rev-vdW-DF2 run on SiBr3I(ads) on Si-terminated WSi2(112), tetragonal phase (remark: an adsorbate has partly split) finished: nearest surface Si distance from adsorbate Br = 2.37 Å, nearest surface Si distance from adsorbate I = 2.56 Å, longest Br–Si bond in the adsorbed species = 2.75 Å, d_Si–I of the adsorbed species = 2.98 Å
r2SCAN+rVV10 run on atomic Br adsorbed on bare NiSi(010), in the setting Pnma, whose b is the shortest axis, coverage 0.89 per nm² (remark: the thin slab distorts; the surface is metastable, as it has a lower form) finished: minimum Br-Si distance between adsorbate Br and surface Si = 2.27 Å
vdW-DF2 run on atomic Br adsorbed on bare CoSi2(111), ending in a Si-Co-Si trilayer, coverage 0.91 per nm² finished: minimum Br-Si distance between adsorbate Br and surface Si = 2.46 Å
rev-vdW-DF2 run on atomic Br adsorbed on Si-terminated ZrSi2(021) (axes c < a < b) finished: nearest surface Si distance from adsorbate Br = 2.37 Å, nearest surface Zr distance from adsorbate Br = 2.83 Å